Calculations on V_O + H near the interface of a-HfO2 on a-InGaZn4O7 (1.8 angstroms inside the HfO2 (amorphous) from interface 1) with HSE (remark: one site in one model; shallow levels aren't counted; the passivant doesn't stay bonded at the defect) yield a stable charge state q for any EF in the a-InGaZn4O7 gap of 3 e.

Calculations on an O vacancy with added 2 F near the interface of amorphous Al2O3 on amorphous InGaZn4O7 (0.2 Å into the amorphous InGaZn4O7 from interface 2) with HISS (remark: one site in one model; shallow levels aren't counted) yield a stable charge state q for any EF in the a-InGaZn4O7 gap of 0.00 e.